Computed values

Ba₂Sr₄Ge₃N₄ (Ccce, #68) by r2SCAN → magnetic moment 0.00 μB/atom
BaTiOF4 (Cc) by r2SCANh → magnetic moment 0.00 μB/atom
Ta₄C₃Se₂ (P-3m1, #164) by r2SCAN+D4 → magnetic moment 0.00 μB/atom
AgZnAuI4 (I-4) by r2SCAN → magnetic moment 0.00 μB/atom
Zn₃Be₂S₅ (Cm, #8) by r2SCAN → magnetic moment 0.00 μB/atom
CsCu₃S₃ (Pm-3n, #223) by r2SCAN → magnetic moment 0.00 μB/atom
Ni₂HfTe₂ (Pnma, #62) by r2SCAN (remark: the magnetic order is undecided) → magnetic moment 0.00 μB/atom
Th₂CF₂ (P-3m1, #164) by r2SCAN → magnetic moment 0.00 μB/atom